Crystal, System, Method, Remark, N(film)–Mo(electrode) contacts per unit interface area [per nm²], min. contact length (film N to electrode Mo) [angstrom], Average N(film)–Mo(electrode) contact distance [angstrom], Al(film)–Mo(electrode) contacts per unit interface area [per nm²], min. contact length (film Al to electrode Mo) [angstrom], Average Al(film)–Mo(electrode) contact distance [angstrom]
(0001)-oriented wurtzite Al0.67Sc0.33N sandwiched between bottom Mo(110) and top W(110) in short circuit, "8 cation planes thick, ordered alloy with zigzag chains of the rarer cation, bcc Mo and bcc W strained to fit the film, abrupt single-domain model, polarized toward the top interface, at the interface that the polarization points away from", r2SCAN+rVV10, not checked against measurements, 19.3, 2.06, 2.32, 13.3, 2.66, 2.92